First-principles data

Crystal; Space group; System; Theory; Remark; Result
rhombohedral Cr₂Ti₂HfN₅; R3m; tin at the titanium position (SnTi) (site 1 of 2), 1 in 8; OFR2; -; "density of states within about 0.4 eV of the Fermi level 0.323 states/eV per atom; spin polarisation near the Fermi level -5.51 %; net spin moment of the cell 19 μB; largest spin moment on one atom 2.508 μB"
monoclinic AlMg₂NaSe₃S; Cm; -; GGA-PBEsol; doubtful; hole mass (harmonic mean over directions) 0.594 m_e
antifluorite dimagnesium carbide (1 1 0) surface; -; 11.5 Å film; PBEsol+D3(BJ); doubtful: it includes the strain energy of another functional's geometry; surface energy 1.9 J/m²
orthorhombic Y₂MgBaO₅; Immm; -; GGA-PBEsol; -; "lowest optical phonon at the zone centre (negative if imaginary) 52.64 cm⁻¹; mean electronic relative permittivity 4.352; long-wavelength refractive index (mean over directions) 2.086"
tetragonal CuCo₄Ti₅ (1 1 0) surface; P4/mmm; 6.2 Å film; r²SCAN; doubtful; "mean distance to the nearest neighbour 2.494 Å; distance between the film's outermost nuclei 4.352 Å; shortest distance between two atoms 2.384 Å"
Mg2CdS2Se; Cmc21; -; GGA-PBEsol; -; volume 24 Å³ per atom
trigonal BiInBa; P3m1; -; r²SCAN; -; volume 38 Å³ per atom
P-AlTi₃C; -; zinc at the aluminum position (ZnAl), 1 in 8; r²SCAN+rVV10+SOC; -; substitution energy 0.4 eV
BaW4O12; Im-3m; neutral O interstitial, 34-atom cell; r²SCAN+SOC; -; density of states within about 0.4 eV of the Fermi level 0.362 states/eV per atom
hexagonal In₆Y₂La (101̄0) surface; P6/mmm; 7.4 Å film; LDA; doubtful; density of states within about 0.2 eV of the Fermi level 0.717 states/eV per atom
hexagonal V₄C₂PS; P6̄m2; -; GGA-PBEsol; -; "density of states within about 0.2 eV of the Fermi level 0.559 states/eV per atom; shear modulus (Hill average) 142.7 GPa; Young's modulus (Hill average) 355.5 GPa; elastic constant C11 392.0 GPa; elastic constant C12 112.9 GPa; elastic constant C13 178.9 GPa"
triclinic Ag₃NiCo₃Ru; P1; -; r²SCAN; doubtful; energy of mixing from RuCo4Ag3 and RuNi4Ag3 in the Cm structure 1.714 meV/atom
orthorhombic AlCr₂VB₄; Pmmm; iron at the chromium position (Fe_Cr), 1 in 8; PBEsol+DMFT; -; "largest lasting moment of a d shell in the paramagnet 0.323 μB; largest instantaneous moment of a d shell 1.883 μB"
hexagonal AlAgY (101̄0) surface; P6̄2m; 12.4 Å film; GGA-PBEsol; -; density of states within about 0.2 eV of the Fermi level 0.729 states/eV per atom
monoclinic AlGaSSe₂ (0 1 0) surface; Cc; 17.2 Å film; PBEsol+D3(BJ); doubtful: it includes the strain energy of another functional's geometry; surface energy 0.6 J/m²
hexagonal CrMoC₂; P6₃/mmc; -; r²SCAN; -; density of states within about 0.4 eV of the Fermi level 0.555 states/eV per atom